Simulation summary

Task: estimate the DFT (r2SCAN) result for a neutral cadmium vacancy (next to 4 Te) in Cd$_{5}$S$_{2}$Te$_{3}$ (Imm2) (30-atom cell, chemical potentials of the pure elements).
Answer: formation energy 2.84 eV

Task: estimate the WC result for a neutral nickel vacancy in Ni$_{3}$Zn$_{4}$ (P6$_{3}$/m) (Ni-rich environment, 28 atoms per supercell) (remark: doubtful: it includes the strain energy of another functional's geometry).
Answer: formation energy 1.53 eV

Q: What does DFT (r2SCAN) give for the neutral antimony self-interstitial in BaMg$_{2}$Sb$_{2}$ (C2/c) (40-atom cell, chemical potentials of the pure elements)?
A: The formation energy is 1.64 eV.

Task: estimate the PET-MAD-S 1.6 (machine-learned potential) result for a neutral silicon vacancy (site 3 of 3) in SnGe$_{8}$Si$_{3}$ (Pm) (24-atom cell, chemical potentials of the pure elements).
Answer: formation energy 2.61 eV

Q: What does hybrid DFT (HSE06) give for a neutral ruthenium vacancy (site 3 of 7) in Ti$_{3}$Ta$_{2}$Nb$_{2}$Ru$_{7}$ (Pm) (28-atom cell, chemical potentials of the pure elements) (remark: doubtful: it includes the strain energy of another functional's geometry)?
A: The formation energy is 2.97 eV.

Task: estimate the DFT-PBEsol result for a neutral Pt-on-Ti antisite in TiCo2Pt (P42/mmc) (32-atom cell, from the pure elements).
Answer: formation energy 2.49 eV

Q: What does DFT-PBEsol give for a neutral ruthenium vacancy (site 1 of 3) in Ru$_{5}$Rh (P$\bar{6}$m2) (Rh-rich environment, 54 atoms per supercell)?
A: The formation energy is 2.97 eV.

Q: What does PET-MAD-S 1.6 (machine-learned potential) give for a neutral platinum vacancy (next to 6 Cu and 6 Pt) in Pt$_{7}$Cu$_{2}$ (P$\bar{3}$1m) (Pt-rich environment, 27 atoms per supercell)?
A: The formation energy is 0.95 eV.

Q: What does hybrid DFT (HSE06) give for a neutral aluminum antisite on the selenium site (site 1 of 4) in GaAl$_{4}$Se$_{7}$ (Pmn2$_{1}$) (24-atom cell, chemical potentials of the pure elements) (remark: doubtful: it includes the strain energy of another functional's geometry)?
A: The formation energy is 1.53 eV.

Task: estimate the DFT (r2SCAN) result for a neutral palladium vacancy (site 1 of 2) in Ba$_{2}$Pd$_{6}$SnSb (C2/m) (30-atom cell, chemical potentials of the pure elements).
Answer: formation energy 0.75 eV

Q: What does DFT (r2SCAN) give for a neutral nitrogen vacancy (site 4 of 4) in Y$_{2}$InAlN$_{4}$ (Pm) (32-atom cell, chemical potentials of the pure elements)?
A: The formation energy is 2.35 eV.

Task: estimate the N12 result for a neutral nitrogen vacancy in BaCuN (P4$_{2}$/mmc) (24-atom cell, chemical potentials of the pure elements).
Answer: formation energy 1.15 eV